Computed values

At the DFT-HSE06 level, a silver atom occupying a magnesium lattice site in TlMgKSiTe<sub>4</sub> (I222) (1-in-4 replacement) shows a substitutional energy of 2.4 eV.

According to DFT (LDA), an antimony atom occupying a tellurium lattice site in Pb<sub>4</sub>SSe<sub>2</sub>Te (P2/m) (1-in-4 replacement) (remark: doubtful) has a substitutional energy of 1.1 eV.

According to DFT-HSE06, a magnesium atom occupying an indium lattice site (site 2 of 2) in GaIn<sub>2</sub>ScN<sub>4</sub> (R3m) (1-in-8 replacement) (remark: doubtful: it includes the strain energy of another functional's geometry) has a substitutional energy of -0.8 eV.

At the DFT-HSE06 level, a zirconium atom occupying a titanium lattice site in TiTl<sub>3</sub>OF<sub>5</sub> (P1) (1-in-4 replacement) shows a substitutional energy of -0.9 eV.

At the DFT-r2SCAN level, C substituting for O (3-fold site) in orthorhombic CaZrO3 (Pnma) (1 in 24) shows a substitutional energy of 9.1 eV.

At the PET-OMat-S (machine-learned potential) level, Mn substituting for Si (site 1 of 3) in Fe11Si5 (Pm-3m) (1 in 10) shows a substitutional energy of 0.7 eV.

According to DFT-HSE06, a carbon atom occupying a phosphorus lattice site in ScBa<sub>2</sub>P<sub>2</sub> (C2/c) (1-in-12 replacement) has a substitutional energy of 3.3 eV.

According to DFT-PBEsol, an aluminum atom occupying a molybdenum lattice site in a sheet of MoTe<sub>2</sub> (1-in-12 replacement) (remark: doubtful) has a substitutional energy of 2.4 eV.